We ran DFT-HSE06 on AgO₂F₂ (C2/m, monoclinic) and found that its sizes of the largest moments within atomic spheres (Ag) is 0.62 μB and its sizes of the largest moments within atomic spheres (O) is 0.56 μB.